Simulation summary

crystal	case	theory	remark	r‡(Si–I) for the reacting atoms [Å]	r‡(Ti–O) for the reacting atoms [Å]	r‡(Si–O) for the reacting atoms [Å]	r‡(Ti–I) for the reacting atoms [Å]
amorphous SiO₂ with 4.1 OH/nm²	reaction O-[C3H9Si]* + TiI4 → O-TiI3* + [C3H9Si]I at a full inhibitor layer of (dimethylamino)trimethylsilane (bound by SiMe3(NMe2) + H* → SiC3H9* + C2H7N; 2.8 per nm²), lateral cell area: 1.45 nm²	r2SCAN+rVV10	one patch of a glass that a learned potential made; the slab has a lower form	3.08	2.05	2.44	2.73